DFT results

[PBEsol] Ni5Zr (Cmmm), uniaxial [010] strain of +1.6%: electronic DOS in a window of about ±0.2 eV centered on the Fermi energy = 1.029 states/eV per atom, energy difference ΔE with respect to the unstrained lattice = 1.371 meV per atom, uniaxial stress σ (positive in tension) = 2.113 GPa